Calculated properties

O(2×2)/Ru(0001) surface with hcp-site O at 1/4 ML coverage, surface Ru atom (bonded to 2 H, O and 9 Ru; 1.1 Å below the adsorbate-free surface's top heavy atom) beside reacted SiH3(NMe2) (split into C2H7NSi (on Ru) and 2 × H (on Ru)), adsorbed at a surface density of 0.99 × 10¹⁴ per cm²; r2SCAN+rVV10 (remark: other products may be lower); shortest bond length Ru-H: 1.95 Å; longest bond length Ru-H: 1.96 Å; bond length Ru-O: 2.02 Å; shortest bond length Ru-Ru: 2.63 Å; longest bond length Ru-Ru: 2.79 Å
clean RuAl(110), surface Ru atom (bonded to 2 H, 6 Al and 4 Ru, and to B of the adsorbate; 0.2 Å above the adsorbate-free surface's top heavy atom) beside reacted B2H6 (split into B2H4 (on Ru) and 2 × H (on Ru)), adsorbed at a surface density of 1.00 × 10¹⁴ per cm²; r2SCAN+rVV10 (remark: other products may be lower); shortest bond length Ru-H: 1.69 Å; longest bond length Ru-H: 1.78 Å; shortest bond length Ru-Al: 2.59 Å; longest bond length Ru-Al: 2.75 Å; shortest bond length Ru-Ru: 2.93 Å; longest bond length Ru-Ru: 3.12 Å